Formula & Space group & Case & Method & Remark & Result \\
\hline
reaction Ti(C6H6)2(g) + Si2Cl6(g) + 3 H2(g) → TiSi2(s) + 2 C6H6(g) + 6 HCl(g) & - & - & RPBE//rev-vdW-DF2 & this method missed its lab check, putting depositions too far uphill & ZPE-uncorrected reaction energy (electronic energies only) 2.00 eV; Gibbs free energy of reaction at 200 °C and 1 bar partial pressure of each gas -0.09 eV; Gibbs free energy of reaction at 300 °C and 1 bar partial pressure of each gas -0.53 eV; Gibbs free energy of reaction at 400 °C and 1 bar partial pressure of each gas -0.95 eV \\
cyclo[CH$_{2}$CHCHCHCHCH]* on Mo(111) & - & - & optB88-vdW//rev-vdW-DF2 & the same calculation in rev-vdW-DF2 missed its lab check & energy of formation from CH$_{4}$(g) and H$_{2}$(g) 4.47 eV \\
dissociative electron attachment to gas-phase FeCl$_{2}$ yielding FeCl⁻ + Cl & - & - & PBE0-D3(BJ)//ωB97X-D3(BJ) & not checked against measurements & thermochemical threshold at 0 K 3.12 eV \\
α-WB & I41/amd & r2SCAN structure & r²SCAN+SOC + Boltzmann transport with a constant mean free path & the same calculation in r2SCAN missed its lab check & ordinary low-field Hall coefficient R$_{H}$ for B ∥ a at 295 K (negative for electrons) -1.57 ×10⁻¹⁰ m³/C; ordinary Hall resistivity per unit field ρ$_{H}$/B at 295 K for weak B along c (negative for electron-like conduction) -0.992 ×10⁻¹⁰ m³/C; ordinary R$_{H}$ at 295 K (low-field limit, directional average, negative if electron-like) -1.38 ×10⁻¹⁰ m³/C \\
antiparallel (AP) bilayer ZrSe$_{2}$ at 50% of the sliding displacement from AbC/AcB to AbC/BaC & - & stacking order: bottom → top, anions: uppercase, applied field: D/ε0 out of plane, positive direction: up, geometry: fixed & LDA & not checked against measurements; rough where the gap nearly closes & energy relative to AbC AcB stacking in an applied field of 2 V/nm 13.43 meV per unit cell \\
β-LiSn & I41/amd & r2SCAN structure & r²SCAN & - & (ρ₀λ)_a, constant mean free path 19.9 ×10⁻¹⁶ Ω m²; c-axis ρ₀λ figure of merit in the constant-mean-free-path approximation 19.6 ×10⁻¹⁶ Ω m²; resistivity-mean free path product ρλ in the constant-λ approximation (from the orientationally averaged conductivity) 19.8 ×10⁻¹⁶ Ω m² \\
aqueous [YF4(OH)(H2O)2]²⁻ & - & pentagonal bipyramidal, singlet & ωB97M-V/SMD//B3LYP-D4 with no outer waters & - & lowest Y–F Wiberg bond index 0.40; max. WBI(Y–F) 0.53; Wiberg index W_Y–OH 0.56; Y–O$_{w}$ Wiberg bond index (min) 0.17; largest Y–water Wiberg bond order 0.18 \\
CH$_{3}$OH on the mixed aluminum/rhodium-terminated RhAl (110) surface & - & - & detailed balance with unit sticking on r²SCAN+rVV10//rev-vdW-DF2 & the same calculation in rev-vdW-DF2 missed its lab check on binding energies & log10 k$_{des}$(200 °C) in s⁻¹ 8.4; log10 k$_{des}$(300 °C) in s⁻¹ 9.6; log10 k$_{des}$(400 °C) in s⁻¹ 10.5 \\